crystal  space group  system  method  remark  γ_surf [J m-2]  measured
Au-Cu-In compound AuCu3In  Imma  (001) face, 6.4 Å thick  r2SCAN  -  1.24  -
hcp Au  -  (11-20) face, 8.5 Å thick  BLYP  doubtful: it includes the strain energy of another functional's geometry  0.28  Au (fcc, Fm-3m): mean surface energy = 1.4 J/m² (solid surface tension)
ordered Zr0.5Ti0.5N  I4_1/amd  (001) face, 6.6 Å thick  r2SCAN  -  1.48  -
Ru2IrCuAl2  P4/mmm  (101) surface, 8.4 Å film  PET-MAD-S 1.6 (machine-learned potential)  -  2.65  -
Zr-Pt-Ga compound Zr2Pt2Ga  C2/c  (010) face, 8.4 Å thick  r2SCAN  -  1.82  -
SrScCuTe3  Cmcm  (110) surface, 8.0 Å film  PBEsol  -  0.54  -
yttrium silver selenide YAgSe2  P-42_1m  (001) face, 4.3 Å thick  SevenNet-0+D3(BJ) (machine-learned potential)  -  0.51  -
VNbO4  P-421m  (100) surface, 4.7 Å film  PET-OMat-S (machine-learned potential)  -  0.88  -
LaBaNO  R3m  (11-20) face, 9.4 Å thick  TM  doubtful: it includes the strain energy of another functional's geometry  1.07  -
Ni-Pt-Bi compound NiPtBi2  P-3m1  (11-20) face, 6.4 Å thick  PBEsol  -  0.91  -
VCuAl  P4/nmm  (100) surface, 7.6 Å film  PET-OMAD-S (machine-learned potential)  -  2.16  -
Ti-Ta-Mn compound TiTaMn  I4mm  (110) face, 10.7 Å thick  PET-OMat-S (machine-learned potential)  -  2.21  -
Ca-Pd-Sn compound Ca3Pd2Sn3  C2/m  (010) face, 11.5 Å thick  AM05  doubtful: it includes the strain energy of another functional's geometry  1.20  -
radium zirconium oxide Ra2ZrO4  I4/mmm  (001) face, 13.8 Å thick  PET-MAD-S 1.6 (machine-learned potential)  -  0.38  -
Zr-Ti-Rh compound Zr2TiRh3  Immm  (001) face, 14.6 Å thick  r2SCAN  -  1.60  -
A15 Fe  Pm-3n  (001) face, 11.6 Å thick  CHGNet 0.3.0 (machine-learned potential)  -  1.61  Fe (Im-3m): mean surface energy = 2.17 J/m²